Compound	Space group	System	Theory	Remark	Result
gaseous Pt(OH)(hfac)	-	name: (hexafluoroacetylacetonato)(hydroxo)platinum	ωB97M-V without VV10//ωB97X-D3(BJ)	-	total dipole moment 1.75 D
a-In-Zn-O (cation ratio In:Zn = 1:3)	-	Zn atom (with a share of the trapped electrons; neighbours O at 2.01, 2.02 and 2.04 Å; nearest metal Zn at 2.45 Å; 3.51 Å from the defect) at interstitial H (charge -1; as a hydroxyl; nearest metals Zn at 2.5 Å, Zn at 2.6 Å, Zn at 2.7 Å, Zn at 2.7 Å and Zn at 2.8 Å)	HSE06 on r2SCAN geometries	such values missed their lab check; a learned potential made the glass; it may ionize in a larger cell; metals trap two of the electrons, and in HSE06 such forms are almost never as stable as charge +1; includes a lasting rearrangement of the glass	⁶⁷Zn C_Q 19.0 MHz; asymmetry parameter η of the electric field gradient tensor 0.59
a Ga dangling bond (backed by three N) near the interface of SiO2 on the polar faces of Al0.25Ga0.75N	-	0.6 Å into the Al0.25Ga0.75N from interface 1, the metal face, (0001), of Al0.25Ga0.75N against SiO2, total charge 0, reaction: among the atoms of Ga-H + HF, a step that breaks Ga-H and F-H and forms Al-F and H-H	r2SCAN+rVV10	one path at one site in one model; an end point may not be fully relaxed; the path dips below its start; not checked against measurements	reaction energy -0.60 eV
F-terminated Si(100)-(2×1) (one F per dimer atom)	-	surface Si atom (bonded to F and Si, and to O and Ru of the adsorbate; 0.8 Å below the adsorbate-free surface's top heavy atom) beside reacted RuO4 (split into O2Ru (on Si) and 2 × O (on Si)), coverage 0.85 per nm²	r2SCAN+rVV10	other products may be lower	interatomic distance between bonded Si and F atoms 1.59 angstrom; length of the Si–Si bond 2.36 angstrom; surface–adsorbate Si–O bond length 1.62 angstrom; surface–adsorbate Si–Ru bond length 2.33 angstrom
AlH(CH$_3$)$_2$* ⟶ AlH(CH$_3$)* + CH$_3$* on Al/Rh-terminated RhAl(110) with an Cl areal density of 5.9 atoms per nm²	-	1.01 nm² cell	harmonic transition-state theory on rev-vdW-DF2	this method missed its lab check on clean surfaces' barriers; a bond is so stretched that an adsorbate may be little more than its pieces; the layer rearranges into a higher form than its reference, and a lower one may exist; it may split as it lands; no saddle, and the path may rise further	log10 of the forward rate coefficient in s⁻¹ at 200 °C 8.7; log10 of the forward rate coefficient in s⁻¹ at 300 °C 9.3; log10 of the forward rate coefficient in s⁻¹ at 400 °C 9.8
aqueous complex formation ([Co(H$_2$O)$_6$]^2+ + C$_5$HF$_6$O$_2$^- = [Co(C$_5$HF$_6$O$_2$)(H$_2$O)$_4$]^+ + 2 H$_2$O)	-	ligand, in any protonation state: hexafluoroacetylacetonate	r2SCAN-D4/SMD//B3LYP-D4 with no outer waters	the same calculation in ωB97M-V/SMD missed its lab check; the method's mean absolute error on like measurements is 10.1 log units	lg K for complex formation at 25 °C 8.1
α-Ga$_2$O$_3$ (R-3c) with 1.56 % of the Ga atoms substituted by Mo, i.e. 6.5×10²⁰ Mo per cm³	-	periodic array of neutral dopants, at the undoped r2SCAN lattice, no spin-orbit coupling	TASK on r2SCAN geometries	not checked against measurements	centroid of the minority-spin Mo d resonance in the conduction band, measured from the valence band maximum 6.51 eV; minority-spin Mo d resonant band minimum in the conduction band relative to the VBM 6.39 eV; upper band edge of the Mo d level (minority spin) in the CB above the VB edge 6.67 eV; electron filling of the minority-spin molybdenum d level within the conduction band 0.0 %; Mo projection of the minority-spin Mo d-like band in the CB 72 %
first transition state in the aqueous cleavage of the Sn-O bond of Sn(OH)3-OSn(OH)3 (a cluster model of SnO2) by acetic acid	-	3 further explicit waters, etchant at 1 mol/L, a path on which the metal first binds the new group; at this point: Sn-O forms	B3LYP-D4/C-PCM	-	abs(ν$_{imag}$) 64 1/cm; attack angle relative to the bond to the leaving group 66 degrees
Pca2₁ HfO$_2$ with 6.25% Nd on cation sites, compensated by vacancies on 1.56% of O sites	-	(111) film at -2% biaxial strain, one quasi-random Hf30Nd2O63 cell, uniform polarization reversal with oxygen crossing the cation planes, through Pbcm	r2SCAN+rVV10	-	mean anion travel with respect to the cation sublattice 0.672 angstrom; effective charge of an anion over its travel -2.04 e
the reaction CoCl2* → CoCl* + Cl* on Al/Co-terminated CoAl(110) precovered with 6.6 Cl per nm²	-	0.91 nm² cell	harmonic transition-state theory on RPBE//rev-vdW-DF2	the saddle has no imaginary mode on a rigid slab	log10 of the forward rate coefficient in s⁻¹ at 200 °C 7.2; log10 of the forward rate coefficient in s⁻¹ at 300 °C 8.1; log10 of the forward rate coefficient in s⁻¹ at 400 °C 8.8; log10(k$_{rev}$/s⁻¹) at 300 °C, per site at unit coverages 9.1; decadic logarithm of the reactive sticking coefficient at 300 °C in the absence of blocking by the layer -3.9
a-InGaZnO (In:Ga:Zn = 3:2:1)	-	O atom (bonded to 3 In; 3.55 Å from the defect) at interstitial H (charge -1; as a hydroxyl; nearest metals Zn at 2.4 Å, Ga at 2.4 Å, Ga at 2.5 Å, Ga at 2.7 Å and In at 2.9 Å)	LAK on r2SCAN geometries	such values missed their lab check; a learned potential made the glass; metals trap two of the electrons, and in HSE06 such forms are almost never as stable as charge +1; includes a lasting rearrangement of the glass	¹⁷O quadrupolar coupling constant C_Q 3.58 MHz
hydroxylated monoclinic HfO2(-111), with 2.3 terminal OH, 2.3 bridging OH and 2.3 H2O per nm²	-	Mo atom (bonded to 6 C) of intact adsorbed Mo(CO)6, coverage 0.76 per nm²	HSE06 ΔSCF on r2SCAN+rVV10 geometries	not checked against measurements; less sure for a transition metal in a compound	Mo 3d5/2 chemical shift relative to Mo bonded to 6 C in gas-phase hexacarbonylmolybdenum(0) -0.43 eV
single Pt adatom on monolayer h-BN under 1.5% of biaxial tension	-	-	r2SCAN+rVV10	-	distance to the closest B atom at the transition state for the easiest surface hop 2.15 angstrom; z$_{TS}$ − z$_{top}$(clean) for the lowest-barrier hop 2.11 angstrom; atoms-in-molecules (AIM) charge at the saddle point of the minimum-barrier hop -0.10 e; size of the adatom's Hirshfeld spin moment at the activated state of the easiest hop 0.00 Bohr magnetons
GeSe$_2$ (amorphous)	-	reaction Ge-Se + H2S → Ge-SH + H-Se of one molecule with one Ge-Se bond, at one 2.38 Å bond picked for a low product, with the attacked Ge bonded to 4 Se, and the leaving Se to 2 Ge at an angle of 81° to the bond	r2SCAN+rVV10	not checked against measurements; a learned potential made the glass	energy of the pre-reaction complex relative to the gas-phase molecule and the bare glass -0.42 eV
As vacancy near the HfO$_2$/Ga-terminated GaAs(001) interface	-	1.8 Å into the GaAs from interface 1, the upper cation-terminated (001) face of GaAs against HfO2, at a site bonded to 4 Ga, Fermi level at the VBM of GaAs, against grey As	HISS	one site in one model; not checked against measurements	formation energy for a defect charge of +3 1.67 eV; formation energy for a defect charge of +2 2.22 eV; formation energy for a defect charge of +1 2.26 eV; formation energy for a defect charge of 0 3.46 eV; formation energy for a defect charge of -1 4.61 eV
ordered AlSb$_{0.5}$As$_{0.5}$	#115	palladium dopant on an aluminum site (PdAl), an ordered alloy	DD-RSH-CAM	spin-orbit coupling matters here, and is left out; less sure for a partly filled d or f shell	charge-state transition level (+/0) referenced to the VBM 0.29 eV; donor ionization energy (+/0) 1.13 eV; acceptor ionization energy (0/-) 0.78 eV; charge-state transition level (0/-) under the CBM 0.64 eV
slab model of the orthorhombic Pca21 ZrO$_2$ (100) surface (free-standing, 6 cation layers)	-	polar axis c, 1×2 cell, bare, doped with 1 Sn for Zr per 51 Å² cell, dopants in the second cation layer	LDA on r2SCAN+rVV10 geometries	not checked against measurements	solution energy (taking up rutile SnO2 and giving off monoclinic ZrO2) 0.215 eV per Sn; change in E$_{vac}$(dopant side) − E$_{vac}$(far side) due to doping 0.18 eV
a-InGaZnO (In:Ga:Zn = 1:3:6)	-	Ga atom (bonded to 4 O at 1.81 to 1.89 Å), defect-free, quenched sample 6	HSE06 on r2SCAN geometries	such values missed their lab check; a learned potential made the glass	C_Q(⁷¹Ga) 18.4 MHz
an extra Sn atom in amorphous Si4O5N2	-	mean over cells' lowest sites	DD-PBE0 on r2SCAN geometries	not checked against measurements; a learned potential made the glass; charge or spin leaves the guest in some cells	charge-state transition level (2+/+) referenced to the VBM 3.44 eV; charge-state transition level (+/0) referenced to the VBM 3.76 eV
clean Ta(110)	-	surface Ta atom (bonded to H and 10 Ta, and to C of the adsorbate; 0.1 Å above the adsorbate-free surface's top heavy atom) beside intact adsorbed SiMe3(NHSiMe3), coverage 0.81 per nm²	r2SCAN+rVV10	-	interatomic distance between bonded Ta and H atoms 2.27 angstrom; smallest bond length d(Ta–Ta) 2.81 angstrom; largest bond length d(Ta–Ta) 3.31 angstrom; surface–adsorbate Ta–C bond length 2.78 angstrom
ordered Hf$_{0.5}$Zr$_{0.5}$O$_2$	#7	tungsten–gallium defect pair (WHf–GaHf), an ordered alloy, in its lowest form at each charge	r2SCAN meta-GGA	the supercell may bias an open shell's anisotropy; not checked against measurements	dE_f/dε for biaxial strain in the (001) plane, tension positive, q = 0 64 meV/%; strain derivative of the defect formation energy under uniaxial tension along [100], charge state 0 -7 meV/%
Ta2N	P-31m	Ar migration by the interstitial mechanism, at the highest saddle for diffusion in three dimensions, Ar next to 4 Ta and 3 N	r2SCAN meta-GGA	rough, from a coarse k-mesh	V$_{rel}$ 22.0 Å^3
α-Al2O3	R-3c	La on Al's site next to Si on Al's site, charge 0, spin 1/2, about C1 symmetry, nucleus: La with 9 O at 2.09 to 2.97 Å, part of the defect, 2.94 Å from the atom with the most spin	r2SCAN on HSE06 geometries	this charge is never the stable one; the isotropic part lacks core polarization	isotropic part of the ¹³⁹La hyperfine tensor 55.8 MHz; lanthanum-139 axial hyperfine parameter b (with A∥ = a + 2b) 4.80 MHz
Y$_2$Si$_2$O$_7$ (amorphous)	-	reaction Y-O + NH3 → Y-NH2 + H-O of one molecule with one Y-O bond, at one 2.39 Å bond picked for a low transition state, with the attacked Y bonded to 8 O, and the leaving O to 1 Si and 2 Y at angles of 92° and 112° to the bond, at the transition state	r2SCAN+rVV10	a learned potential made the glass; other bonds change too	imag. freq. (rest of host fixed) 420 1/cm; internuclear distance r between the attacked yttrium and the leaving oxygen 3.24 angstrom; d(Y–N) between the attacked atom and the N from the molecule 2.36 angstrom; interatomic distance between the reacting molecule's N and the migrating H 1.38 angstrom; O(leaving)–H(transferred) distance 1.12 angstrom
gaseous TeO2Br2	-	name: dibromodioxotellurium	G0W0@ωB97X-D3(BJ)//ωB97X-D3(BJ)	-	IE of occupied level 1, numbered from the top with degenerate levels merged 11.6 eV
a-InGaZnO (In:Ga:Zn = 2:1:2)	-	O atom (bonded to 2 In and 1 Ga; 3.49 Å from the defect) at an O vacancy holding two H (charge +2; as one H on metal and a hydroxyl; the missing O was bonded to 2 In and 1 Zn; nearest metals In at 1.8 Å, Zn at 2.5 Å, Zn at 2.7 Å, In at 2.8 Å and Zn at 3.2 Å)	LAK on r2SCAN geometries	such values missed their lab check; a learned potential made the glass; the structure isn't a minimum in HSE06; includes a lasting rearrangement of the glass	¹⁷O quadrupolar coupling constant C_Q 4.91 MHz
monoclinic ZrO$_2$	-	silicon–nitrogen defect pair (SiZr–NO), charge 0, spin 1/2, on the O site with 4 Zr at a mean 2.21 Å, about C1 symmetry, nucleus: N with 1 Si at 1.77 Å and 3 Zr at 2.42 to 2.86 Å, part of the defect and with the most spin	HSE06 hybrid DFT	this charge is never the stable one	isotropic ¹⁴N hfcc 25.4 MHz; axial part b of the ¹⁴N hyperfine interaction (A∥ = a$_{iso}$ + 2b) 36.0 MHz; ¹⁴N NQCC 4.89 MHz; η$_Q$ 0.78; N↑ − N↓ in the atom's Voronoi cell 0.790 electrons; PAW-sphere s spin population of the atom 0.019 electrons
β-Si$_3$N$_4$(0001) with surface densities of 6.0 nm⁻² for NH$_2$ and 6.0 nm⁻² for NH	-	band of the N-H stretch of weakly hydrogen-bonded NH bonded to two Si (2 modes per cell) at the reacting site before the step Ru(chd)(CO)3 → Ru(chd)(CO)2* + CO (chd = 1,3-cyclohexadiene), 1.5 nm² cell	r2SCAN+rVV10	-	average length of the stretching bonds 1.021 angstrom; interatomic force constant along the bond axis, from the Cartesian Hessian 38.1 eV/Å²; HB length (H...N) 2.24 angstrom
TS3 structure for aqueous HF$_2$⁻ cleavage of the Si-Si bond of the silicon cluster model Si(SiH$_3$)F$_2$-SiH$_3$	-	1 further explicit water, etchant at 1 mol/L, associative path; at this point: Si-F forms and 2 H transfers	ωB97M-V/SMD//B3LYP-D4	-	partial charge on the central Si from IAO population analysis 1.65 e; IAO atomic charge on the departing Si atom -0.19 e; Wiberg bond order of the Si–F bond being formed 0.12
W(CO)$_6$ on clean InP(110)	-	coverage 0.68 per nm², intact	ωB97M-V//r2SCAN+rVV10	the same calculation in r2SCAN+rVV10 missed its lab check	electronic adsorption energy ΔE$_{ads}$, exothermic negative -0.73 eV
reaction SiH$_3$N(CH$_3$)$_2$* → N(CH$_3$)$_2$* + SiH$_3$* on Si-terminated C54-TiSi$_2$(111) precovered with 8.8 Si per nm²	-	1.36 nm² cell	r2SCAN+rVV10//rev-vdW-DF2	not checked against measurements	energy change of the surface reaction, each species adsorbed on its own -0.28 eV
one additional La atom in normal-density a-SiO$_2$ (bond-switching model)	-	charge +2, mean over cells' lowest sites	r2SCAN meta-GGA	this method missed its lab check; the glass is a bond-switching model	distance from La to its nearest neighbor 2.32 angstrom